LuHO (Pnma)
functional: r²SCAN
crystallographic density Dx: 9.11 g/cm³
formation energy with respect to competing phases: 10 meV per atom
cohesive energy: 5.59 eV atom⁻¹